Computed values

r2SCAN meta-GGA gives the (110) facet of HfNb2CN2 (I4mm, #107) (4.4 Å slab) a surface energy of 1.52 J/m2.
HSE06 hybrid DFT gives the (110) facet of LaYPdCu (F-43m, #216) (10.0 Å slab) a work function Φ of 2.83 eV.